Calculations on Mo(CO)6 adsorbed on a full inhibitor layer of 1-octanethiol (bound by OctSH + OH* → C8H17S* + H2O; 4.5 per nm²), less one molecule per cell, on amorphous Al2O3 with 7.2 OH/nm² (surface cell area 1.11 nm², p = 10 Pa) with transition-state theory on r²SCAN+rVV10 (remark: not checked against measurements; one patch of a glass that a learned potential made; the slab has a lower form; with estimated vibrations) yield a lg θ_eq for molecular adsorption at 250 °C, with no reactions considered of -8.7.

With transition-state theory on r²SCAN+rVV10, we obtain for MoOCl4 adsorbed on a full inhibitor layer of (dimethylamino)trimethylsilane (bound by SiMe3(NMe2) → SiC5H14N* + ½ H2; 2.0 per nm²), less one molecule per cell, on bare W(110) (1.48 nm² cell, gas at 10 Pa) (remark: not checked against measurements; with estimated vibrations) a lg θ_eq for molecular adsorption at 400 °C, with no reactions considered of 0.0.